Simulation summary

In-Ga-Zn oxide (amorphous, 2:3:1 metal atomic ratio), O atom (bonded to 3 In; to 4 In without the defect; 3.41 Å from the defect) at an O vacancy (charge 0; the missing O was bonded to 1 In and 2 Ga; nearest metals Ga at 1.6 Å, In at 1.7 Å, Ga at 2.8 Å, Ga at 3.2 Å and Ga at 3.6 Å); HSE06 on r2SCAN geometries (remark: such values missed their lab check; a learned potential made the glass; includes a lasting rearrangement of the glass); ¹⁷O QCC (C_Q) 2.11 MHz
indium zinc oxide (amorphous, 2 In per 1 Zn), O atom (bonded to 3 In and 1 Zn; 3.44 Å from the defect) at interstitial H (charge -1; as a hydroxyl; nearest metals In at 2.5 Å, Zn at 2.5 Å, In at 2.6 Å, In at 2.7 Å and In at 3.0 Å); r²SCAN (remark: such values missed their lab check; a learned potential made the glass; it may ionize in a larger cell; metals trap two of the electrons, and in HSE06 such forms are almost never as stable as charge +1; the sign means little, as η is near 1); ¹⁷O QCC (C_Q) 1.30 MHz; EFG asymmetry parameter η 0.99
indium gallium oxide (amorphous, 2 In per 1 Ga), O atom (bonded to 3 In and 1 Ga; 3.68 Å from the defect) at interstitial H (charge -1; as a hydroxyl; nearest metals Ga at 2.4 Å, In at 2.5 Å, In at 2.7 Å, In at 2.9 Å and In at 3.0 Å); HSE06 on r2SCAN geometries (remark: such values missed their lab check; a learned potential made the glass; the structure isn't a minimum in HSE06; it may ionize in a larger cell; metals trap two of the electrons, and in HSE06 such forms are almost never as stable as charge +1); ¹⁷O QCC (C_Q) 2.14 MHz
indium gallium oxide (amorphous, 1 In per 5 Ga), O atom (bonded to 1 In and 2 Ga; to 1 In and 3 Ga without the defect; 2.69 Å from the defect) at an O vacancy holding one H (charge +1; as H on metal; the missing O was bonded to 3 Ga; nearest metals Ga at 2.0 Å, Ga at 2.1 Å, Ga at 2.2 Å, In at 3.5 Å and In at 3.7 Å); HSE06 on r2SCAN geometries (remark: such values missed their lab check; a learned potential made the glass); ¹⁷O QCC (C_Q) 5.88 MHz
gallium zinc oxide (amorphous, 1 Ga per 1 Zn), O atom (bonded to 2 Ga and 2 Zn at 1.87 to 2.10 Å), undefected host, quenched structure no. 8; r2SCAN with semicore states (remark: such values missed their lab check; a learned potential made the glass); ¹⁷O QCC (C_Q) -1.97 MHz
In-Ga-Zn oxide (amorphous, 1:4:1 metal atomic ratio), O atom (bonded to 2 In and 2 Ga; 3.51 Å from the defect) at an O vacancy (charge 0; the missing O was bonded to 1 In, 1 Ga and 2 Zn; nearest metals Zn at 1.7 Å, In at 1.7 Å, Zn at 1.8 Å, Ga at 2.4 Å and Ga at 3.6 Å); LAK on r2SCAN geometries (remark: such values missed their lab check; a learned potential made the glass); ¹⁷O QCC (C_Q) -2.91 MHz
indium zinc oxide (amorphous, 5 In per 1 Zn), O atom (bonded to 4 In; 3.94 Å from the defect) at interstitial H (charge -1; as a hydroxyl; nearest metals Zn at 2.4 Å, In at 2.6 Å, In at 2.6 Å, In at 2.7 Å and In at 2.9 Å); LAK on r2SCAN geometries (remark: such values missed their lab check; a learned potential made the glass; metals trap two of the electrons, and in HSE06 such forms are almost never as stable as charge +1; includes a lasting rearrangement of the glass); ¹⁷O QCC (C_Q) 1.90 MHz
amorphous In-Ga-Zn oxide (In:Ga:Zn = 3:2:1), O atom (bonded to 2 In, 1 Ga and 1 Zn at 1.97 to 2.19 Å), defect-free, quenched sample 6; r2SCAN with semicore states (remark: such values missed their lab check; a learned potential made the glass); ¹⁷O QCC (C_Q) 1.78 MHz
In-Ga-Zn oxide (amorphous, 2:1:3 metal atomic ratio), O atom (bonded to 2 In and 2 Zn; 2.84 Å from the defect) at an O vacancy holding one H (charge -1; as H on metal; the missing O was bonded to 1 Ga and 3 Zn; nearest metals Ga at 1.8 Å, Zn at 1.9 Å, Zn at 2.5 Å, Zn at 2.9 Å and Zn at 3.3 Å); r²SCAN (remark: such values missed their lab check; a learned potential made the glass; it may ionize in a larger cell; metals trap two of the electrons, and in HSE06 such forms are almost never as stable as charge +1); ¹⁷O QCC (C_Q) -2.45 MHz; EFG asymmetry parameter η 0.83
indium gallium oxide (amorphous, 1 In per 1 Ga), O atom (bonded to 2 In and 1 Ga; 2.69 Å from the defect) (the lower in coupling of 2 such) at an O vacancy holding two H (charge 0; as two H on metals; the missing O was bonded to 3 In and 1 Ga; nearest metals In at 1.9 Å, In at 2.1 Å, Ga at 2.4 Å, In at 2.5 Å and In at 3.9 Å); HSE06 on r2SCAN geometries (remark: such values missed their lab check; a learned potential made the glass); ¹⁷O QCC (C_Q) 4.64 MHz